Calculated properties

ordered Ba₀.₇₅Ca₀.₂₅Pt₂ [R3m]
functional: DFT-r2SCAN
interband imaginary permittivity ε″ at 3 eV: 9.6
interband imaginary permittivity ε″ at 5 eV: 7.5

ZrTa2Ga [Cmcm]
functional: DFT-r2SCAN
interband imaginary permittivity ε″ at 0.5 eV: 75
interband imaginary permittivity ε″ at 0.75 eV: 48
interband imaginary permittivity ε″ at 1 eV: 32
interband imaginary permittivity ε″ at 1.25 eV: 27
interband imaginary permittivity ε″ at 1.5 eV: 22
interband imaginary permittivity ε″ at 2 eV: 17